Simulation summary

At the r²SCAN on r²SCAN+rVV10 geometries level, a surface Ru atom (bonded to O and 9 Ru, and to B of the adsorbate; 1.2 Å below the adsorbate-free surface's top heavy atom) beside reacted BH3 (split into BH2 (on O and Ru) and H (on Ru)) on Ru(0001) slab with an ordered (2×2) overlayer of O adatoms in threefold hcp positions (¼ monolayer) (coverage = 0.99/nm2) (remark: other products may be lower) shows a Bader charge of Ru (ground state) of 0.20 e and a Bader charge of Ru (with the core hole, counting its charge) of -0.12 e. According to r²SCAN on r²SCAN+rVV10 geometries, a surface Ru atom (bonded to 6 Al and 4 Ru, and to O and C of the adsorbate; 0.1 Å above the adsorbate-free surface's top heavy atom; one of 2 alike) beside intact adsorbed CoCp(CO)2 on bare RuAl(110) (coverage 1.00 per nm²) has a Bader charge of Ru (ground state) of -1.39 e and a Bader charge of Ru (with the core hole, counting its charge) of -1.28 e.